DFT results

rev-vdW-DF2 gives tetragonal Au2Cs2Cl5 (I-42m) a volume of 30 Å³/atom.
r2SCAN+rVV10 gives CaSb2S3I2 (C2/m) a magnetic moment of 0.0 μB/atom.
PBEsol gives hexagonal RuZr6Te2 (P-62m) a resistivity at 300 K of 55 μΩ cm.
rev-vdW-DF2 gives trigonal In2Mg2Te5 (P-3m1) a formation energy of -0.5 eV/atom.
r2SCAN gives HCl phase III a magnetic moment of 0.0 μB/atom.
r2SCAN gives cubic SnTh2Po (Fd-3m) a formation energy of -0.8 eV/atom.
HSE06 predicts that Sr2CoH6I (R-3m) has a calculated band gap of 4.5 eV.
r2SCAN+D4 gives LuGeTe4 (Cmcm) a width of the clear window above the lowest plasmon of 0.00 eV, a width of the hyperbolic range of photon energy of 1.84 eV, a chroma C* of 18, a lightness L* of 60, a redness a* of 18 and a yellowness b* of 1.
r2SCAN gives In5Ga3 (I4/mcm) a calculated band gap of 0.0 eV.
r2SCAN+rVV10 predicts that LuCdInSe3 (Cmcm) has a magnetic moment of 0.0 μB/atom.
r2SCAN, of the electrons alone, at long wavelengths predicts that stillwellite-type SrBPO5 has a birefringence of 0.019 and a refractive index of 1.653.
PBEsol gives hexagonal SnNiLi (P6_3/mmc) a magnetic moment of 0.0 μB/atom.
r2SCAN gives monoclinic SnTlSbS3 (Cc) a density of 5.36 g/cm³, an energy above competing phases of 21 meV/atom and a cohesive energy of 3.21 eV/atom.
r2SCAN+rVV10 predicts that trigonal AgLaBaCl6 (P3) has a density of 4.33 g/cm³, an energy above competing phases of 11 meV/atom and a cohesive energy of 4.37 eV/atom.
r2SCAN predicts that trigonal Cu3CsS2 (P-3m1) has a least direct gap in r2SCAN, from whose bands the model starts of 1.92 eV.
r2SCAN predicts that hexagonal GaSrGe (P-6m2) has a width of the hyperbolic range of photon energy of 0.10 eV, a chroma C* of 12, a lightness L* of 68, a redness a* of -8, a yellowness b* of -8 and a least plasma energy over polarisations of 3.14 eV.